Calculations on CrZn8 (space group I4/mmm) with SevenNet-0 (machine-learned potential) yield a heat of formation of 0.0 eV atom⁻¹.
With r2SCAN+SOC, we obtain for V3Ga2N (space group P4132) a heat of formation of -0.7 eV atom⁻¹.
Calculations on Ta3WMo2 (space group P4/mmm) with GGA-PBEsol yield a heat of formation of -0.2 eV atom⁻¹.
With HSE, we obtain for Zr4SiC2 (space group Cmcm) a heat of formation of -0.9 eV atom⁻¹.